DFT results

According to HSE06 hybrid DFT, AgZnGaS3 in Cm (+1% biaxial strain in the (001) plane) has a calculated energy gap of 1.9 eV.
At the HSE06 hybrid DFT level, Nb3SbO8F4 in Pmm2 shows a calculated energy gap of 3.5 eV.